Calculated properties

PBEsol run on NaTePO5 (P-1), S substituting for O (site 5 of 5), 1 in 20 finished: energy of substitution = 3.41 eV